According to HSE06, Mn on B's site in BN [F-43m] (net spin 3 μB at charge +1 and 4 μB at charge 0, in a metastable form at charge +1) (remark: such values missed their lab check) has a luminescence band width at 0 K for capture of an electron by the defect with charge +1 of 0.54 eV and a full width at half maximum of the emission band at 0 K for hole capture at charge 0 of 0.52 eV.

According to r2SCAN, a substitutional Na atom (Na_C) in cubic diamond (C) (total spin moment of 2 μB in the -1 charge state and 1 μB in the -2 charge state) (remark: the spin is unsure; such values missed their lab check) has a luminescence band width at 0 K for capture of an electron by the defect with charge -1 of 0.06 eV.

According to HISS, a Cr substitutional on La (Cr_La) in hexagonal La₂O₃ [#164] (total spin moment of 2 μB in the +1 charge state and 3 μB in the 0 charge state) (remark: such values missed their lab check) has a luminescence band width at 0 K for capture of an electron by the defect with charge +1 of 0.66 eV.

At the r2SCAN level, a vacant Ga site paired with an O substitutional on N (Va_Ga–O_N) in α-GaN (total spin moment of 1 μB in the -1 charge state and 0 μB in the -2 charge state) (remark: such values missed their lab check) shows a full width at half maximum of the emission band at 0 K for hole capture at charge -2 of 0.30 eV.

According to r2SCAN, As on Si's site next to a vacancy of Si in 4H-SiC [P63mc] (on the quasi-cubic site of Si and the quasi-cubic site of Si, net spin 2 μB at charge -1 and 1 μB at charge -2) (remark: the spin is unsure; such values missed their lab check) has a full width at half maximum of the emission band at 0 K for hole capture at charge -2 of 0.36 eV.

At the HSE06 level, a Si substitutional on Y (Si_Y) in cubic Y₂O₃ [#206] (at the Y site with 6 O neighbors (average distance 2.28 Å), spin moment 1 μB in the 0 charge state and 0 μB in the -1 charge state, with the 0 charge state in a metastable structure) (remark: it has rearranged away from the named sites; one charge is never the lowest (negative U); the host also self-traps holes; such values missed their lab check) shows a full width at half maximum of the emission band at 0 K for hole capture at charge -1 of 0.61 eV.

According to r2SCAN, Bi on Ga's site in zinc-blende GaAs [F-43m] (net spin 0 μB at charge +2 and 1 μB at charge +1) (remark: such values missed their lab check) has a luminescence band width at 0 K for capture of an electron by the defect with charge +2 of 0.12 eV.

At the r2SCAN level, a Rh substitutional on Ti (Rh_Ti) in rutile TiO₂ (total spin moment of 1 μB in the 0 charge state and 0 μB in the -1 charge state) (remark: depends on the cell's size; such values missed their lab check) shows a luminescence band width at 0 K for capture of an electron by the defect with charge 0 of 0.46 eV.